aqueous cleavage of the Si-O bond of Si-OH at a corner of the cube Si8O12, whose other corners bear H (a cluster model of SiO2) by HF2⁻, 3 further explicit waters, etchant at 1 mol/L, associative path by ωB97M-V/SMD//B3LYP-D4 (remark: this method missed its lab check) → gas-phase electronic contribution to the activation free energy at 25 °C -68.9 kJ/mol, continuum solvation contribution to the Gibbs energy of activation at 25 °C 51.9 kJ/mol, contribution of the zero-point energy change to the free energy of activation at 25 °C 14.4 kJ/mol, thermal enthalpy term ΔH‡_therm of the Gibbs energy of activation at 25 °C 1.1 kJ/mol, entropy term (-TΔS) of the free energy barrier at 25 °C 55.6 kJ/mol
gaseous AlH(OiPr)⁺, singlet, cation of: hydrido(isopropoxo)aluminium by ωB97X-D3(BJ) → Hirshfeld atomic charge of Al 1.04 e, Hirshfeld (stockholder) charge of the terminal H directly attached to the central Al -0.03 e, Hirshfeld charge q(OiPr) -0.01 e
a Si dangling bond (backed by one Ge, one O and one Si) near the interface of HfO2/SiO2 on Si0.5Ge0.5(001) strained to Si, 0.7 Å into the Si0.5Ge0.5 from interface 1, the upper (001) face of Si0.5Ge0.5 against SiO2, total charge 0, reaction: Si• + H2 → Si-H + H by r2SCAN (remark: one path at one site in one model; the released atom ends up bonded, not free; the same calculation in HSE06 missed its lab check) → formation energy of the initial state from the neutral dangling bond and gas-phase H2 0.08 eV, ETS − E(DB⁰) − E(H2, gas) 0.93 eV, final-state energy relative to the isolated neutral dangling bond and gas-phase H2 0.27 eV, ΔE_rxn (separated reactants → separated products) 1.12 eV
a-InGaZnO4 (cooling rate 3 K/ps), O atom (bonded to 2 In and 1 Ga at 1.81 to 2.19 Å), defect-free, quenched sample 2 by HSE06 on r²SCAN geometries (remark: such values missed their lab check; a learned potential made the glass) → oxygen-17 quadrupolar coupling C_Q 4.59 MHz
the gas-phase dissociation CF2=CH → CF2 + CH, parent molecule: 2,2-difluorovinyl radical by ωB97M-V//ωB97X-D3(BJ) (remark: not checked against measurements) → ΔE_diss(0 K) 4.81 eV
one N2 molecule on free-standing monolayer h-BN with a ten-atom hole (two fused rings) whose 8 rim atoms each carry one H, the relaxed defect's two sides differ, and one is called the upper, in its physisorption well on the way out below by r²SCAN+rVV10 → theoretical Γ–Γ electronic gap with 94 membrane atoms per supercell 4.03 eV
polar orthorhombic (Pca21) ZrO2 with Ce on 6.25% of the cation sites, (001) film at -1% biaxial strain, one quasi-random Zr30Ce2O64 cell, uniform polarization reversal with the polar and spacer layers swapping roles by r²SCAN+rVV10 (remark: this method missed its lab check; real films switch at far lower fields) → ideal coercive field from the steepest point of the switching energy profile, forward 8.8 MV/cm, intrinsic coercive field from the maximum slope of the switching path, backward 8.8 MV/cm
gas-phase ligand exchange IrCp(CO)2 + AlCl3 → IrCl(CO)2 + AlCpCl2 by ωB97X-D3(BJ) → R_Ir–C (reacting bond in reactant 1) 2.24 Å, Mayer bond order of the reacting Ir-C bond in the first reactant 1.81, Ir Hirshfeld charge (first reactant) 0.04 e, length of the aluminum–chlorine bond that reacts in the second reactant 2.07 Å, Al–Cl Mayer bond order in the second reactant (reacting bond) 1.27, Hirshfeld (stockholder) charge of aluminum in the second reactant 0.54 e
layered hexagonal (held flat) GaN with compensating vacancies on 4.17% of the cation sites and compensating vacancies on 4.17% of the N sites, stress-free, Ga46N46 cell by r²SCAN+rVV10 → mean net Bader charge of Ga 1.69 e, mean net Bader charge of N -1.69 e
zero-bias MIM junction of FE Hf0.5Zr0.5O2(111) (Pca2_1) with Ru(0001) on both sides, 6 cation planes thick, ordered alloy, hcp Ru strained to fit the film, abrupt single-domain model, polarization counted from cubic fluorite, with 1/2 N added for each outermost cation at its top interface, polarized away from the top interface by r²SCAN+rVV10 (remark: not checked against measurements) → out-of-plane electric field in the film (negative when opposite to the polarization) -0.6 MV/cm
amorphous Al2O3 with 7.2 OH per nm², surface O atom (bonded to 3 Al, and to Ti of the adsorbate; 1.8 Å below the adsorbate-free surface's top heavy atom) beside intact adsorbed TiF4, coverage 0.90 per nm² by r²SCAN ΔSCF on r²SCAN+rVV10 geometries (remark: its lab check passed, but had no case like this; one small patch, and a learned potential made the glass; the surface is metastable, as it has a lower form; partly dissociated, with a bond stretched by over 18%; a bond of the surface opens) → O 1s binding energy (referenced to the vacuum level of the adsorbate-free surface, calibrated to one measured line) 535.94 eV, O 1s chemical shift referenced to the substrate's own O 1s line -0.09 eV, ΔBE_initial(O 1s) vs. substrate peak 0.01 eV, ΔBE_final(O 1s) vs. substrate peak -0.10 eV
clean c-TaN(100) with a distorted structure, O atom (in C2H3O; bonded to C, and to Ta of the surface) of reacted acetic acid (split into C2H3O (on Ta) and OH (on Ta)), coverage 0.65 per nm² by PBEsol ΔSCF on r²SCAN+rVV10 geometries (remark: not checked against measurements; the thin slab distorts; the surface is metastable, as it has a lower form; the slab is probably too thin, so it may be 0.4 eV off; other products may be lower) → O 1s BE shift (after adding the work function of the surface without adsorbates, reference: O attached to C in AcOH vapor) -3.15 eV
otherwise H-covered Si(001)-2×1, band of the antisymmetric B-H stretch of BH2 bonded to two Si (one mode per cell) at the reacting site after the step B2H6(g) → BH3* + BH3(g) (at the two atoms of one dimer (bare Si and bare Si)), 2.4 nm² cell by r²SCAN+rVV10 (remark: the product may have lower forms) → d_avg of the bonds involved in the stretching mode 1.198 Å, axial component of the bond's Cartesian interatomic force constant 21.1 eV/Å²
In (space group I4/mmm, #139), body-centred tetragonal structure, in tension along [001], other stresses relaxed by RPBE (remark: in r2SCAN the structure is unstable, or nearly so, even before it's strained) → true stress at 15% tensile strain 1.40 GPa, true stress at 17.5% tensile strain 1.77 GPa, true stress at 20% tensile strain 2.11 GPa, true stress at 22.5% tensile strain 2.42 GPa, true stress at 25% tensile strain 2.68 GPa, true stress at 27.5% tensile strain 2.91 GPa
zinc-blende TeZn, F in an interstitial position (F_{i}) by HSE06 (remark: a lower state may be missing; this method missed its lab check) → most positive thermodynamically stable charge state 1 e, q_min (lowest stable charge state) -1 e
wurtzite GaN with Sr on 4.17% of the cation sites and Hf on 4.17% of the cation sites, stress-free, one quasi-random Ga44Sr2Hf2N48 cell by r²SCAN+rVV10 (remark: not checked against measurements) → static dielectric constant perpendicular to c at fixed strain 10.06, κ33 (static, fixed strain) 11.52
In-Ga-Zn oxide (amorphous, 2:2:1 metal atomic ratio), O atom (bonded to 1 In, 1 Ga and 1 Zn at 1.82 to 2.05 Å), defect-free, quenched sample 7 by LAK on r²SCAN geometries (remark: such values missed their lab check; a learned potential made the glass) → oxygen-17 quadrupolar coupling C_Q 4.44 MHz
4H-CSi (space group P6_3mc, #186), Si-on-C antisite defect (Si_{C}), in its lowest form at each charge by DD-r²SCAN (remark: not checked against measurements) → lowest eigenvalue of the elastic dipole tensor in charge state 0 (positive for lattice expansion) 22.8 eV, P2 (q = 0), elastic dipole tensor eigenvalue with P1 ≤ P2 ≤ P3 (positive for expansion) 22.8 eV, largest eigenvalue of the defect force-dipole tensor at charge 0 (positive when the defect expands the lattice) 23.2 eV
Ni (space group Fm-3m, #225), interstitial H (H_{i}) diffusion, ferromagnetic, no tunneling by RPBE + harmonic transition-state theory (remark: this method missed its lab check on activation energies) → log10 of the diffusion coefficient in m²/s at 100 °C -12.2, log10 of the diffusion coefficient in m²/s at 400 °C -9.5, log10 of the diffusion coefficient in m²/s at 800 °C -8.4, Arrhenius activation energy Ea of diffusion at 400 °C 0.43 eV, log₁₀[D₀/(m² s⁻¹)] at 400 °C -6.3
α-quartz SiO2(0001) with 9.7 geminal silanols per nm², etch step (*O)SiF3 + HCl(g) → *OH + SiClF3(g) (HCl breaking the last Si-O back bond; once the site has reacted with 1 HF), 1.44 nm² cell by ωB97M-V//r²SCAN+rVV10 (remark: not checked against measurements) → adsorption energy before reaction (negative if bound) -0.20 eV, reaction energy from the separated reactants to the separated products 0.37 eV, energy change from the separated reactants to the products as adsorbed, desorption not included -0.07 eV, product desorption energy 0.44 eV
gas-phase dissociative electron attachment e⁻ + As(tBu)Cl2 → As(tBu)Cl + Cl⁻ by B2GP-PLYP-D3(BJ)//ωB97X-D3(BJ) (remark: not checked against measurements) → thermochemical reaction threshold ΔE(0 K) -0.20 eV
gas-phase dissociative ionization e⁻ + Se(iPr)Cl → SeCl + iPr⁺ + 2 e⁻ by ωB97M-V//ωB97X-D3(BJ) (remark: not checked against measurements) → thermochemical reaction threshold ΔE(0 K) 9.76 eV
one Ir atom adsorbed on the Cu(100) slab with an applied equibiaxial tensile strain of 3% by r²SCAN+rVV10 → exchange-reaction energy with a surface atom -1.045 eV
gas-phase reaction NH3 + Si(OCH3)(OSiH3)3 → Si(OH)(OSiH3)3 + CH3NH2, second reactant: a molecular model of a methoxy group; surface modeled: silica by transition-state theory with Eckart tunneling on ωB97M-V//ωB97X-D3(BJ) (remark: not checked against measurements) → log10 of the high-pressure-limit rate constant (cm³ molecule⁻¹ s⁻¹) at 100 °C -54.8, log10 of the high-pressure-limit rate constant (cm³ molecule⁻¹ s⁻¹) at 200 °C -46.1, log10 of the high-pressure-limit rate constant (cm³ molecule⁻¹ s⁻¹) at 300 °C -40.5, log10 of the high-pressure-limit rate constant (cm³ molecule⁻¹ s⁻¹) at 400 °C -36.4
O⁺ fragment ion production via e⁻ + Si(O)H2 → SiH2 + O⁺ + 2e⁻ in the gas phase by PBE0-D3(BJ)//ωB97X-D3(BJ) (remark: not checked against measurements) → thermochemical reaction threshold ΔE(0 K) 19.98 eV
a-In-Ga-Zn-O (In:Ga:Zn = 1:3:2) containing an O_i defect, at a site where it rests at charge 0 as a peroxide ion, with O bonded to Ga at 1.87 Å, Zn at 2.05 Å, and O bonded to Zn at 2.07 Å, In at 2.14 Å by HSE06 (remark: a learned potential made the glass; not checked against measurements, and a related check on crystals missed; a single hole may be bound too weakly; one site in one model; a lower form of another sort isn't counted) → E_CBM - E(−/0) 0.59 eV, E_CBM - E(2−/−) 1.79 eV, E(−/0) - E_VBM 2.35 eV, E(2−/−) - E_VBM 1.15 eV
clean Mo(110), reaction Mo(C6H6)2 → C12H11Mo* + H* (by C-H scission) at a full inhibitor layer of aniline (bound by aniline → C6H6N* + ½ H2; 2.6 per nm²), 1.54 nm² cell, gas at 10 Pa by transition-state theory on optB88-vdW//r²SCAN+rVV10 (remark: not checked against measurements; a structure isn't fully relaxed; an unconfirmed saddle; assumes that the H is carried off; the inhibitors move aside, over an unknown barrier; with estimated vibrations) → log10 of net reaction events per site per second at 150 °C, disregarding competing reactions -10.7, log10 of net reaction events per site per second at 250 °C, disregarding competing reactions -8.9, log10 of net reaction events per site per second at 350 °C, disregarding competing reactions -7.5
In-Ga-Zn oxide (amorphous, 5:1:3 metal atomic ratio), Ga atom (bonded to 5 O; 2.55 Å from the defect) at an O vacancy (charge +2; the missing O was bonded to 1 Ga and 2 Zn; nearest metals Zn at 2.4 Å, Ga at 2.5 Å, Zn at 2.7 Å, Zn at 3.0 Å and Zn at 3.4 Å) by LAK on r²SCAN geometries (remark: such values missed their lab check; a learned potential made the glass; includes a lasting rearrangement of the glass) → ⁷¹Ga C_Q 11.6 MHz
EtOH adsorbed on chlorinated rutile TiO2(110), with 2.6 terminal Cl and 2.6 bridging Cl per nm², coverage 0.87 per nm², intact by r²SCAN+rVV10 → Q_Bader(adsorbate), net 0.08 e, adsorption-induced vacuum level shift -0.58 eV
Ag_2/1T-HfS2 (monolayer), unreacted with the surface by rev-vdW-DF2 (remark: the same calculation in r2SCAN+rVV10 missed its lab check) → energy of the heaped or upright form less the flat-lying form 0.11 eV
amorphous In-Ga-Zn oxide (In:Ga:Zn = 10:1:1), Ga atom (bonded to 4 O; 3.80 Å from the defect) at an O vacancy (charge 0; the missing O was bonded to 3 In; nearest metals In at 1.4 Å, In at 2.1 Å, In at 2.2 Å, In at 3.2 Å and In at 3.6 Å) by r2SCAN (remark: not checked against measurements; a learned potential made the glass; with the core hole its sign may differ) → initial-state Ga 1s binding energy relative to the average for gallium in the defect-free film -0.24 eV, initial-state ΔBE(Ga 1s) vs. the same atom without the defect -0.05 eV
single gas-phase pair of neutral Ni and Ru atoms, lowest electronic state found, relative to the separate atoms by scalar-relativistic ωB97M-V (remark: not checked against measurements) → interaction potential at an internuclear distance of 1.3 Å 23.68 eV, interaction potential at an internuclear distance of 1.4 Å 13.71 eV, interaction potential at an internuclear distance of 1.5 Å 7.689 eV, interaction potential at an internuclear distance of 1.6 Å 4.082 eV, interaction potential at an internuclear distance of 1.8 Å -0.024 eV, interaction potential at an internuclear distance of 2 Å -1.268 eV